CHGNet 0.3.0+D3(BJ) (machine-learned potential) run on AlAuI₄ (C2/m), at 3 GPa finished: volume per atom = 29.6 Å³ per atom
PBE run on AsBrCaMg (Pmm2), at 1 GPa finished: volume per atom = 31.9 Å³ per atom